First-principles data

coincidence interface of Mo(110) with β-Si3N4(0001), 15:2 heterointerface supercell, azimuthal angle 19.5°, misfit strain of 3.6% and 1.5% accommodated in Si$_{3}$N$_{4}$ / r2SCAN (remark: an idealized interface; the partner is strained, as a thick film wouldn't be; a lower structure may exist) / minimum interfacial Mo-N distance 2.11 Å / minimum interfacial Mo-Si distance 2.39 Å
coincidence interface of Mo(110) with N-terminated WC-type TaN(0001), 15:14 heterointerface supercell, azimuthal angle 0.4°, misfit strain of 1.4% and -0.7% accommodated in TaN / r2SCAN (remark: an idealized interface) / minimum interfacial Mo-N distance 2.14 Å / minimum interfacial Mo-Ta distance 2.81 Å